DFT results

Q: What does ωB97X-D3(BJ) give for the gas-phase ligand-exchange reaction Co(CH2CHCH2)(CO)3 + AlI3 → CoI(CO)3 + Al(CH2CHCH2)I2?
A: The r(Co–C) of the reacting bond in the first reactant is 1.99 Å, the Mayer bond order of the first reactant's reacting cobalt–carbon bond is 1.93, the Hirshfeld atomic charge on cobalt in reactant 1 is -0.02 e, the d(Al–I) of the reacting bond in the second reactant is 2.43 Å, the Al–I Mayer bond order in the second reactant (reacting bond) is 1.29 and the aluminum partial charge in reactant 2 (Hirshfeld scheme) is 0.35 e.

Task: estimate the r²SCAN result for the Co-C pair (Co on Cu's site and interstitial C) in Cu in Fm-3m (supercell size: 108 sites).
Answer: d(Co–C) in the lowest-energy structure found 1.77 Å

Q: What does ωB97X-D3(BJ) give for the reactant complex of the gas-phase ligand exchange Co(CH2CHCH2)(CO)3 + Al(CH3)3 → Co(CH3)(CO)3 + Al(CH2CHCH2)(CH3)2 (singlet)?
A: The length of the Co–C bond that is cleaved in the reaction is 2.01 Å, the Mayer bond order of the Co–C bond broken in the reaction is 1.95, the length of the Al–C bond that is cleaved in the reaction is 1.97 Å, the Mayer bond order of the Al–C bond broken in the reaction is 1.06, the Co-C internuclear distance for the bond formed in going from reactants to products is 3.79 Å and the Mayer bond order of the Co–C bond formed in the reaction is 0.00.

Task: estimate the ωB97X-D3(BJ) result for the gas-phase reaction CoCp2 + Si(OH)3(Si(OH)3) → Co(Si(OH)3)Cp + Si(OH)3(cyclo[CHCHCHCHCH]) (second reactant: a molecular model of an oxygen vacancy, which is an Si-Si bond; surface modeled: silica).
Answer: r(Co–C) of the reacting bond in the first reactant 2.08 Å, Mayer bond order of the first reactant's reacting cobalt–carbon bond 2.18, Hirshfeld atomic charge on cobalt in reactant 1 0.12 e, Si-Si bond length (reacting bond, second reactant) 2.32 Å, Mayer bond order for the Si-Si bond of the second reactant that undergoes reaction 0.88 and Si Hirshfeld charge (reaction site, second reactant) 0.42 e